Computed values

DFT (LDA) run on zinc-blende GaN (F4̄3m) finished: conduction-band effective mass = 0.17 m_e [lab value: electron mass 0.15 m_e (zincblende)]
DFT-PBEsol run on SrAl₂TiO₆ (P4/mmm) finished: conduction-band effective mass = 0.87 m_e